First-principles data

compound	symmetry	method	p-type pinning energy relative to the VBM [eV]	n-type doping limit below the conduction band minimum [eV]
Cd2SnSiP4	I-4	the study of doping limits (r2SCAN+rVV10, against HSE06's band edges)	0.30	0.34